## MnNi15Ge4 [No. 123]
r²SCAN results
cell volume per atom: 11.1 Å^3/atom

## LaTeCl [No. 62]
optB86b-vdW results
heat of formation: -2.14 eV/atom

## GaHf4N3 [No. 194]
r²SCAN results
cell volume per atom: 13.5 Å^3/atom

## BaLaMgRuO6 [R3]
r²SCAN results
max. atomic moment: 1.53 μ_B
spontaneous magnetization: 0.00 T
energy by which FM order is favored over the best competing order: -32 meV per magnetic atom

## KBa4O5 [No. 87]
r2SCAN+rVV10 results
cell volume per atom: 20.4 Å^3/atom

## CrOF [No. 59]
HSE results
theoretical smallest direct band-gap energy E_g,dir: 4.09 eV

## Na2S [Pnma], (100) surface
r2SCAN+rVV10 results
γ_surf: 0.48 J/m2

## HfSeI [No. 59]
r²SCAN results
minimum ħω_p over polarizations: 0.51 eV
second-highest principal plasma energy divided by the highest: 0.60
planar-surface α_s: 60 %
visible light transmittance of a film 10 nm thick: 70 %
negative of the ratio of the real to the imaginary part of the permittivity at 633 nm: 0.00
reflectance R at λ = 633 nm: 22 %

## Hf8C4N3 [No. 12]
r²SCAN results
density: 13.07 g/cm^3
energy above the lowest-energy combination of other phases: 0 meV atom⁻¹
atomisation energy per atom: 7.85 eV/atom
total density of states (TDOS) at E_F: 0.21 per eV per atom

## (111)-oriented lanthanum hafnate pyrochlore surface
r2SCAN+rVV10 results
γ_surf: 1.38 J/m2

## ZrNb3Al2C2 [No. 156]
phonons alone in r2SCAN, at 300 K results
electron mean free path at 300 K: 6.4 nm
phonon-limited electrical resistivity at 300 K: 30.24 micro-ohm cm

## Sc5Ir3 [No. 193]
r²SCAN results
G: 30 GPa
elastic modulus: 82 GPa

## Ba3ZnO4 [Pnma]
Meep, on r2SCAN with the gap of HSE06 results
wire-grid polarizer extinction ratio at 248 nm: 5.3 dB
wire-grid transmission for the passed polarisation at 248 nm: 80 %

## Cu2ZnSiSe2S2 [No. 5]
r²SCAN results
static dielectric constant: 9.8

## (21-3)-oriented Sc2Hf3Ge4 surface [No. 14]
r²SCAN results
E_vac − E_F: 3.76 eV

## Na5Ca2 [No. 166]
GGA-PBEsol results
G: 4 GPa
elastic modulus: 10 GPa